Computed values

## tetragonal Na₅BrI₄ (I4/mmm)
hybrid DFT (HSE06) results
length of lattice vector a: 4.534 Å
lattice parameter c: 31.94 Å
D_calc: 3.553 g cm⁻³
average nearest-neighbor distance: 3.121 Å
minimum atomic pair distance r_min: 3.004 Å

## hexagonal CePdP (P6₃/mmc)
DFT-PBEsol results
length of lattice vector a: 4.148 Å
lattice parameter c: 7.756 Å
D_calc: 7.974 g cm⁻³
average nearest-neighbor distance: 2.624 Å
minimum atomic pair distance r_min: 2.395 Å
measured: a = 4.248, c = 7.799 Å (Ni2In type)

## rhombohedral Ta₂W₃S₉Se (R3m)
r²SCAN+rVV10 results
length of lattice vector a: 3.246 Å
lattice parameter c: 92.92 Å

## hexagonal Sc₂NbB₆ (P6/mmm)
DFT (r2SCAN) results
length of lattice vector a: 5.398 Å
lattice parameter c: 3.440 Å
D_calc: 4.737 g cm⁻³
average nearest-neighbor distance: 2.020 Å
average nearest-neighbor distance around Sc (CN = 12): 2.494 Å

## Ta2Si (I4/mcm), Lu substituting for Ta, 1 in 16
DFT (r2SCAN) results
length of lattice vector a: 6.198 Å
lattice parameter c: 5.076 Å
average distance from the dopant site to its 15 nearest neighbors: 3.053 Å
per-atom volume change ΔV/V_0: 1.485 %

## monoclinic AgS₂ (P2/c)
DFT (r2SCAN) results
length of lattice vector a: 8.124 Å
b-axis lattice constant: 4.146 Å
lattice parameter c: 8.763 Å

## In2Al4N5As (P3m1)
DFT (r2SCAN) results
length of lattice vector a: 3.362 Å
lattice parameter c: 16.95 Å

## tetragonal Ca₂Pd₃AgAs₄ (P-4m2), gold substituting for silver (Au_Ag), 1 out of 4
DFT (r2SCAN) results
length of lattice vector a: 4.351 Å
lattice parameter c: 10.35 Å
average distance from the dopant site to its 4 nearest neighbors: 2.612 Å
per-atom volume change ΔV/V_0: 0.013 %